At the r2SCAN+rVV10//rev-vdW-DF2 level, the reaction AlH3(N(CH3)3)* → AlH2(N(CH3)3)* + H* on Ir(111) precovered with 2.5 Me-amd per nm² (1.61 nm² cell, Me-amd: N,N'-dimethylacetamidinate) (remark: the same calculation in rev-vdW-DF2 missed its lab check on clean surfaces' barriers) shows a transition-state energy relative to the gas-phase reactant of -3.91 eV. At the rev-vdW-DF2 level, the transfer of one hydrogen atom from CH3OH* to the surface, leaving CH3O*, on Rh(211) initially covered with 1.7 EtCp groups/nm² (simulation cell of 1.78 nm² in the surface plane) (remark: this method missed its lab check on clean surfaces' barriers; any barrier to entering the layer is left out) shows a transition-state energy relative to the gas-phase reactant of -0.19 eV. According to RPBE//rev-vdW-DF2, the elementary step Ru(acac)3* → Ru(CH3C(O)CHC(CH2)O)(acac)2* + H* on Ru(10-15) with 1.2 acac nm⁻² preadsorbed (1.69 nm² cell, acac: acetylacetonate) has a transition-state energy relative to the gas-phase reactant of 1.61 eV and a transition-state energy relative to that on the clean surface, both referenced to the gas phase of 2.32 eV. According to optB88-vdW//rev-vdW-DF2, CH3OH* → CH2OH* + H* on Mo(321) precovered with 2.7 CH2CHCH2/nm² (simulation cell of 1.11 nm² in the surface plane) (remark: the same calculation in rev-vdW-DF2 missed its lab check on clean surfaces' barriers; the layer rearranges into a higher form than its reference, and a lower one may exist; any barrier to entering the layer is left out) has a transition-state energy relative to the gas-phase reactant of 0.07 eV.